At the r²SCAN level, ThHf [Pnma] shows a formation energy per atom of 0.14 eV/atom.
According to r2SCAN+rVV10, SrCo₂SiP [I4mm, tetragonal] has a formation energy per atom of -0.66 eV/atom.